DFT results

[HSE06-D3(BJ)//r²SCAN+rVV10] β-Si3N4(0001) with 6.0 Si-H and 6.0 NH per nm², etch step (*N)2(*NH)SiH + HF(g) + HF(g) → (*N)2(*NH)SiF + HF(g) + H2(g) (HF replacing H, with a second HF as the proton's relay), in-plane cell area of 1.50 nm² (remark: not checked against measurements): energy change on co-adsorbing the two unreacted molecules (negative means bound) = -0.95 eV, overall reaction energy (isolated reactants to isolated products) = -1.42 eV, ΔE (separated reactants → adsorbed products) = -1.86 eV, ΔE_des for removal of both gas-phase products = 0.44 eV
[HSE06-D3(BJ)//r²SCAN+rVV10] α-cristobalite SiO2(101) at a single-silanol coverage of 4.9 groups/nm², etch step (*CH2)2(*O)SiF + HF(g) + H2O(g) → (*CH2)2SiF2 + *OH + H2O(g) (HF breaking the Si-O back bond, with H2O as the proton's relay; CH2 in place of two of the site's O neighbours), in-plane cell area of 1.63 nm² (remark: not checked against measurements): energy change on co-adsorbing the two unreacted molecules (negative means bound) = -1.32 eV, overall reaction energy (isolated reactants to isolated products) = 0.04 eV, reaction energy E_rxn (separated reactants to separated products, best of the sites sampled) = -0.04 eV, ΔE (separated reactants → adsorbed products) = -0.59 eV
[ωB97M-V//r²SCAN+rVV10] GaN(0001) (0.75 ML NH2 + 0.25 ML NH3, occupying all Ga top sites), etch step *Ga + *NH2 + HF(g) + H2O(g) → *Ga-F + H2O(g) + NH3(g) (HF turning NH2 into NH3, with H2O as the proton's relay), cell area 1.05 nm² (remark: not checked against measurements; the polar slab has an unscreened field): total co-adsorption energy of the two molecules in the initial state, negative for binding = -0.92 eV, overall reaction energy, separated reactants to separated products = -1.24 eV, ΔE_rxn (separated reactants → adsorbed products, before desorption) = -0.11 eV